r²SCAN predicts that Rh2NiSb [Pmmn] has a Rh-site V_zz of -1.45 ×10²¹ V/m², a Rh-site field-gradient asymmetry parameter of 0.76, a Ni-site V_zz of -3.45 ×10²¹ V/m², a Ni-site field-gradient asymmetry parameter of 0.00, a magnitude of the Ni quadrupole coupling constant of 13.5 MHz and a highest nuclear quadrupole resonance frequency of nickel of 6.77 MHz. r²SCAN gives BaSr4Al5Sn [P-6m2] a Ba-site V_zz of -4.11 ×10²¹ V/m², a Ba-site field-gradient asymmetry parameter of 0.00, a magnitude of the Ba quadrupole coupling constant of 23.5 MHz, a highest nuclear quadrupole resonance frequency of barium of 11.7 MHz, a Sn-site V_zz of 5.54 ×10²¹ V/m² and a Sn-site field-gradient asymmetry parameter of 0.00. r2SCAN+rVV10 predicts that FrNaPo [P4/nmm] has a Fr-site V_zz of 2.97 ×10²¹ V/m², a Fr-site field-gradient asymmetry parameter of 0.00, a Na-site V_zz of 0.29 ×10²¹ V/m², a Na-site field-gradient asymmetry parameter of 0.00, a magnitude of the Na quadrupole coupling constant of 0.738 MHz and a highest nuclear quadrupole resonance frequency of sodium of 0.369 MHz. r²SCAN gives V5As [Cmmm] an As-site V_zz of -2.05 ×10²¹ V/m², an As-site field-gradient asymmetry parameter of 0.21, a magnitude of the As quadrupole coupling constant of 15.4 MHz and a highest nuclear quadrupole resonance frequency of arsenic of 7.77 MHz.